When SnAg₄Mg₂ in Immm is calculated with r2SCAN, the compression modulus is 68 GPa.
We ran r2SCAN on FeCr₂ in P1̄ and found that its nearest-neighbour Cr–Fe distance is 2.53 Å and its distance between nearest chromium atoms is 2.54 Å.
When cubic CuCs₂SbCl₆ is calculated with r²SCAN+rVV10, the ΔE(VB1–VB2) is 0.51 eV.
We ran r2SCAN on OsMo₂Ti₈ in C2/m and found that its number of electrons in occupied 3d states per Ti atom is 2.9, its DOS-weighted average of E − E_F over occupied Ti 3d states is -1.46 eV, its number of electrons in occupied 4d states per Mo atom is 5.5, its DOS-weighted average of E − E_F over occupied Mo 4d states is -1.86 eV, its number of electrons in occupied 5d states per Os atom is 7.1 and its DOS-weighted average of E − E_F over occupied Os 5d states is -2.77 eV.